Within DFT (LDA), m-phase Hf₀.₅Zr₀.₅O₂ (P21/c) containing barium at 6.25% and tantalum at 12.5% of all cations (σ = 0, single SQS configuration, Hf₁₃Zr₁₃Ta₄Ba₂O₆₄) (remark: not checked against measurements; the monoclinic phase is strongly distorted) is found to have an energy relative to the polar orthorhombic Pca2_1 phase of -46.2 meV per formula unit.

Within HSE06 on r2SCAN geometries, an O atom (bonded to 3 Ga; 2.94 Å from the defect) at interstitial H (charge -1; as a hydroxyl; nearest metals Ga at 2.4 Å, Ga at 2.5 Å, Ga at 2.6 Å, Ga at 3.1 Å and Ga at 3.2 Å) in amorphous Ga-Zn oxide (Ga:Zn = 5:1) (remark: such values missed their lab check; a learned potential made the glass; metals trap two of the electrons; includes a lasting rearrangement of the glass) is found to have a ¹⁷O quadrupolar coupling constant C_Q of 4.92 MHz.

Within hybrid DFT (HSE06), the Cd_{In}–V_{P} pair in indium phosphide InP (lowest-energy configuration for each charge state) is found to have a minimum principal component of the elastic dipole tensor for q = 0 (positive = expansive) of -9.0 eV, an intermediate eigenvalue of the elastic dipole tensor in charge state 0 (positive for lattice expansion) of -2.5 eV and a highest principal component of the elastic dipole tensor, P_max (charge state 0, positive for expansion of the host) of -1.4 eV.

Within r2SCAN with a full core hole, an O atom (neighbours Ga at 1.82 Å (which has 4 O), In at 2.15 Å (6 O), In at 2.16 Å (6 O), In at 2.56 Å (6 O)) in non-crystalline In-Ga oxide of metal composition In:Ga = 2:1 (defect-free quenched configuration #5, spectral broadening 1 eV, measured ZnO peak used as the energy calibration standard) (remark: such values missed their lab check; a learned potential made the glass) is found to have a photon energy at which the O K-edge absorption cross section first reaches 0.25 Mb of 532.06 eV, a centroid energy of the O K-edge absorption spectrum between 528 and 548 eV of 538.85 eV, a X-ray absorption peak energy Ep (O K edge, 1st of 3 peaks) of 533.6 eV, a photon energy of O K-edge absorption peak 2 of 3 of 536.3 eV and an energy of the 3rd of 3 absorption maxima at the oxygen K edge of 539.5 eV.

The reaction N-H* + Mn(EtCp)2 → N-Mn(EtCp)* + EtCpH (first ligand exchange) on β-Si3N4(0001) with 6.0 NH2 and 6.0 NH per nm² (1.50 nm² cell) was studied in r2SCAN+rVV10, where its ΔZPE‡ (transition state minus adsorbed state) equals -0.18 eV.

The recoil ejection of Si(OH) from the surface of a-SiO₂ surface model carrying 1.4 free OH per square nanometre (outward normal recoil of the entire Si(OH) group, E = 20.29 eV (3 Si-O bonds to the substrate, Si depth 1.05 Å from the topmost atom), 1.45 nm² lateral cell, 0 K, 1 trajectory, ejected fragment = kicked atoms + ligands carried along − any that split off) was studied in r2SCAN molecular dynamics (remark: a learned potential made the glass), where its rise of the leaving fragment at t = 90.88 fs equals 3.51 Å and its rise of the leaving fragment at t = 126.61 fs equals 4.00 Å.

Within LAK on r2SCAN geometries, an O atom (bonded to 1 In and 3 Zn; 2.48 Å from the defect) at interstitial H (charge -1; as H on metal; nearest metals Zn at 1.6 Å, Zn at 1.7 Å, Zn at 2.7 Å, In at 2.9 Å and Zn at 3.2 Å) in non-crystalline In-Zn oxide of metal composition In:Zn = 1:3 (remark: such values missed their lab check; a learned potential made the glass; usually not the lowest form at this charge; includes a lasting rearrangement of the glass) is found to have a ¹⁷O quadrupolar coupling constant C_Q of -1.37 MHz.

Within rev-vdW-DF2//r2SCAN+rVV10, the reaction Si2Cl6(g) → SiCl3* + SiCl3* (dissociative adsorption; SiCl3 goes to the Ge rest atom and SiCl3 to the Ge adatom) at an adatom and the nearest rest atom (bare Ge and bare Ge) on clean germanium (111) surface with a 2×2 array of adatoms (lateral cell area of 1.66 nm²) (remark: not checked against measurements) is found to have an E_ads before reaction (negative = bound) of -0.48 eV and a product energy referenced to the separated reactants of -1.39 eV.